Calculated properties

| crystal | space group | system | method | remark | result |
|---|---|---|---|---|---|
| a-HfO2 (6.7 OH/nm²) | - | reaction [C4H10O3P]H* + Hf(MeCp)2Me(OMe) → [C4H10O3P]Hf(MeCp)2(OMe)* + CH4 (Hf(MeCp)2Me(OMe) = methoxo(methyl)bis(methylcyclopentadienyl)hafnium) at a full inhibitor layer of butylphosphonic acid (bound by BuPO3H2 + OH* → PC4H10O3* + H2O; 3.3 per nm²), 1.19 nm² supercell, gas pressure 10 Pa | transition-state theory on ωB97M-V//r2SCAN+rVV10 | not checked against measurements; one patch of a glass that a learned potential made; other bonds change too; with estimated vibrations | log10 of the backward rate constant (s⁻¹) at 250 °C 1.1 |
| c(4×4)α reconstruction of clean GaAs(001) | - | neutral In atom on Ga's site, slab model with a 1.28 nm² lateral cell | HSE06-D3(BJ)//r2SCAN+rVV10 | r2SCAN+rVV10 missed its lab check | E_seg(9→1), top layer, negative = favourable -0.17 eV; segregation energy from the ninth atomic layer to the third atomic layer (negative if favourable) -0.17 eV; segregation energy from the ninth atomic layer to the fifth atomic layer (negative if favourable) -0.01 eV; segregation energy from the ninth atomic layer to the seventh atomic layer (negative if favourable) -0.03 eV |
| Re–F bond cleavage on electron attachment to gas-phase ReF giving F⁻ and neutral Re | - | - | PBE0-D3(BJ)//ωB97X-D3(BJ) | not checked against measurements; includes a large, rough spin-orbit shift; a ground state's spin is unsure | thermodynamic threshold (T = 0 K) 1.25 eV |
| F on O's site in amorphous In-Zn oxide (In:Zn = 1:2) | - | at an O site originally bonded to Zn at 1.86 Å, Zn at 1.90 Å, Zn at 1.90 Å | HSE06 (relaxed in HSE06) | a learned potential made the glass; not checked against measurements; one site in one model | (-1/+1) level's depth below the conduction band minimum -1.15 eV |
| silicon | Fd-3m | cleavage fracture along a (111) sheet of Li_i defects, Li coverage 1.95 atoms nm⁻² or 1 per 4 primitive 1×1 cells, no net cell charge, cleavage through a 2.36 Å interlayer gap, Li on the relaxed free surface after separation | r²SCAN | may depend on the slab's thickness; may be a surface state | vacuum-referenced binding energy of the highest occupied state of the Li-bearing face 3.51 eV |
| wurtzite zinc oxide | P63mc | Nb_Zn, defect charge +3, conc. 1E20 cm-3, w/o free-carrier scattering, directional avg. | r2SCAN + T-matrix and Boltzmann transport | this method missed its lab check on dopants that give free carriers; the defect's scattering is probably a little low; the change in the bonds probably reaches beyond the atoms calculated | lattice thermal conductivity κL at 300 K for a boundary mean free path of 20 nm 7.63 W/(m·K); lattice thermal conductivity κL at 300 K for a boundary mean free path of 100 nm 12.1 W/(m·K); lattice thermal conductivity κL at 300 K for a boundary mean free path of 1000 nm 17.5 W/(m·K) |
| barium titanate | P4mm | brittle cleavage parallel to the (100) crystallographic plane, tetragonal perovskite structure, cut between atomic planes 1.99 Å apart, with Ti and O outermost on one side and Ba and O on the other | PBEsol on rescaled r2SCAN geometries | not checked against measurements; in r2SCAN the structure is unstable, or nearly so, even before it's strained; may depend on the slab's thickness | relaxed W_sep (1×1 cell, total for the two surfaces) 2.13 J/m²; ideal work of separation W_sep to create two unrelaxed surfaces 2.39 J/m² |
| α-tellurium dioxide | - | As_Te | HSE | - | r_min(As–O), charge state q = +1 1.66 angstrom; As dopant offset from the lattice site at q = +1 0.48 angstrom; r_min(As–O), charge state q = -1 1.77 angstrom; As dopant offset from the lattice site at q = -1 0.13 angstrom |
| XeF2 adsorbed on non-crystalline SiO2 after drying, with strained, exposed Si atoms and 1.4 free OH per square nanometre | - | coverage 0.69 per nm², reacted: split into XeF (on O) and F (on Si), 1 Xe-F bond opened | rev-vdW-DF2//r2SCAN+rVV10 | the same calculation in r2SCAN+rVV10 missed its lab check; one small patch, and a learned potential made the glass; the surface is metastable, as it has a lower form; other products may be lower | energy change on reactive adsorption of the gas-phase molecule (negative if exothermic) -2.98 eV |
| InGaZnO4 (amorphous, low density, 5.24 g/cm³) | - | Zn atom (bonded to 3 O and 1 H; to 4 O without the defect; 1.82 Å from the defect) at an O vacancy holding one H (charge -1; as H on metal; the missing O was bonded to 2 In, 1 Ga and 1 Zn; nearest metals Zn at 1.8 Å, Ga at 1.9 Å, In at 2.0 Å, In at 2.6 Å and In at 3.8 Å) | r²SCAN | such values missed their lab check; a learned potential made the glass; it may ionize in a larger cell; metals trap two of the electrons, and in HSE06 such forms are almost never as stable as charge +1 | C_Q(⁶⁷Zn) 28.2 MHz; electric-field-gradient (EFG) asymmetry η 0.09 |
| anatase polymorph of TiO2 with 1 Al and 1 V incorporated substitutionally at Ti sites for every 8 formula units | - | stress-free P2 structure, lowest-energy arrangement identified | DD-PBE0 on r2SCAN+rVV10 geometries | not checked against measurements | computed bandgap energy 3.0 eV |
| clean Cu2O(111) surface | - | - | r2SCAN ΔSCF on r2SCAN+rVV10 geometries | its lab check passed, but had no case like this; another termination may be more stable; the surface is metastable, as it has a lower form; its calibration, in a metal, may not carry over | Cu 2p3/2 core ionization energy at an interior site around 4 Å deep (from the vacuum level, calibrated to one experimental peak) 937.39 eV |
| the aqueous cleavage of the Ge-Si bond of Ge(SiH3)2(OH)-SiH3 (a cluster model of SiGe) by HF2⁻ | - | 3 further explicit waters, etchant at 1 mol/L, direct path with no adduct | ωB97M-V/SMD//B3LYP-D4 | this method missed its lab check; a structure keeps a stray imaginary mode; ωB97M-V's barriers for Ge and SiGe are far above those from measured etch rates | ΔG‡ component at 25 °C from the electronic energy in vacuum 62.8 kJ mol⁻¹; continuum solvation term of the activation Gibbs energy ΔG‡ at 25 °C 25.7 kJ mol⁻¹; vibrational zero-point term in the activation Gibbs energy at T = 25 °C 3.4 kJ mol⁻¹; thermal enthalpy term ΔH‡_therm of the Gibbs energy of activation at 25 °C -0.4 kJ mol⁻¹; entropy term (-TΔS) of the free energy barrier at 25 °C 55.9 kJ mol⁻¹ |
| interstitial H near the interface of pseudomorphic Si0.5Ge0.5 on Si(001) | - | 1.4 Å into the Si from interface 1, bonded to 2 Si at charge +1, bonded to 1 Si at charge -1 | r²SCAN | one site in one model; the same calculation in HSE06 missed its lab check | disproportionation energy U_eff for 2 D^q → D^(q+1) + D^(q−1), q = 0 -0.33 eV |
| 4H-silicon carbide | - | (Al_Si–O_i) defect complex, 4H polytype, charge 0, spin 1/2, on the quasi-cubic site of Si, about Cs symmetry, nucleus: Si with 4 C at 1.87 to 1.89 Å, 4.48 Å from the atom with the most spin, mean of 2 alike | r2SCAN on HSE06 geometries | - | Voronoi spin population of the atom 0.008 electrons |
| Al3≡N• dangling bond near the Al2O3/Al0.25Ga0.75N(0001) interface | - | 1.1 Å into the Al0.25Ga0.75N from interface 2, the N face, (000-1), of Al0.25Ga0.75N against Al2O3, total charge 0, reaction: N• + H2 → N-H + H | r2SCAN+rVV10 | one path at one site in one model; the start was held apart, and is no minimum; the H2 is bound to the site; the released atom ends up bonded, not free; a doubtful saddle; no saddle lies above both ends; not checked against measurements | ΔE‡ (forward) 0.00 eV |